Simulation summary

Calculations on W on Ga's site with added H near the interface of amorphous SiO2 on β-Ga2O3(-201) (β-Ga2O3, 2.6 Å from interface 1) with DFT-HSE06 (remark: one site in one model; this method missed its lab check) yield an isotropic W-183 hyperfine coupling of the atom with the most spin (charge state +3) of -73.6 MHz.